Calculated properties

When Hf3PtAl3Ge2 in P-62m is calculated with PBEsol, the lowest optical phonon at the zone centre (negative if imaginary) is 48.16 cm⁻¹.

When Zr2I5Br in Amm2, #38 is calculated with optB88-vdW, the formation energy is -1.54 eV per atom.

We ran HSEsol on a film, in (110) orientation, of gallium mononitride (GaN) (about 8 Å thick, with Sc for the outermost Ga) and found that its share of 589 nm light that the free film absorbs is 0.384 % and its share of 193 nm light that the free film absorbs is 17.41 %.

When Fe3ZnAl4 in P4/mmm, #123 is calculated with r2SCAN, the density of states within about 0.4 eV of the Fermi level is 0.651 states/eV per atom, the spin polarisation near the Fermi level is -49.30 % and the largest spin moment on one atom is 2.091 μB.

When ZrW2MoN2 in P4mm is calculated with PET-OMat-S (machine-learned potential), the elastic constant C44 is 21.21 GPa and the Poisson's ratio (Hill average) is 0.409.

When a neutral lanthanum-site vacancy (V_La) in KLaTi2O6 in Imm2, #44 (40-atom cell) is calculated with HISS, the calculated widest gap near the Fermi level is 2.974 eV, the calculated gap between filled and empty levels is 0.000 eV, the net spin moment of the cell is 3 μB and the largest spin moment on one atom is 0.390 μB.

When Rh3BSn in I4/mcm, #140 is calculated with r2SCAN, the volume is 13.9 Å³ per atom.

When Ge substituting for In (next to 3 S and 3 Se) in In4Se3S2 in C2/m (1 in 12) is calculated with r2SCAN, the lattice constant a is 13.41 Å, the lattice constant b is 3.944 Å, the lattice constant c is 9.885 Å, the mean distance from the doped site to its 6 nearest neighbours is 2.786 Å and the change in volume per atom is -0.116 %.

We ran optB88-vdW on a silicon substitutional on arsenic (Si_As) in BaCaAs2 in P-6m2, #187 (1 in 16) and found that its net spin moment of the cell is 0.976 μB and its largest spin moment on one atom is 0.142 μB.

We ran PBEsol on Ca2Pd4InSn in P-3m1, #164 and found that its formation energy is -0.70 eV per atom.

We ran r2SCAN on a neutral Si vacancy in YRuSi in P4/nmm (24-atom cell, from the pure elements) and found that its formation energy is 4.38 eV.

When UAuSn(11-20) surface in P6_3/mmc, #194 (10.0 Å film) is calculated with r2SCAN, the net magnetic moment is 1.07 μB per atom.

We ran PBEsol on an iridium substitutional on cobalt (Ir_Co) in ScHfRuCo in F-43m, #216 (1 in 8) and found that its density of states within about 0.4 eV of the Fermi level is 0.457 states/eV per atom, its spin polarisation near the Fermi level is 7.02 % and its largest spin moment on one atom is 0.203 μB.

We ran LDA on a neutral aluminum-site vacancy (V_Al) in Na2H4AlO4Cl in P4/nmm, #129 (48-atom cell) and found that its net spin moment of the cell is 1 μB and its largest spin moment on one atom is 0.495 μB.

When a bismuth substitutional on sulfur (Bi_S) (next to 1 Li) in Li2ThTl2S4 in C2/m, #12 (1 in 16) is calculated with HSE06, the calculated widest gap near the Fermi level is 0.800 eV, the calculated gap between filled and empty levels is 0.566 eV, the net spin moment of the cell is 1 μB and the largest spin moment on one atom is 0.325 μB.

When Mg2Mn2Te3Se in Fmm2, #42 is calculated with PBEsol (remark: not the ground state), the hole mass (harmonic mean over directions) is 0.332 m_e, the shear modulus (Hill average) is 11.64 GPa, the Young's modulus (Hill average) is 32.00 GPa, the highest zone-centre vibration of the computed cell is 268.6 cm⁻¹, the largest spin moment on one atom is 4.253 μB and the magnetocrystalline anisotropy (positive for an easy axis) is 0.060 meV/atom.